hexagonal MoP in No. 187, solute Al atoms, rich conditions defined by equilibrium with the elemental solids or by vacancy formation energies falling to zero, other intermetallic or compound phases disregarded by optB86b-vdW on r2SCAN geometries (remark: the same calculation in r2SCAN missed its lab check) => equilibrium Ea for P-vacancy-assisted diffusion from the ground-state site, Mo-rich 3.68 eV, activation energy for P-vacancy-mediated diffusion at equilibrium under P-rich conditions, referenced to the most stable site 5.84 eV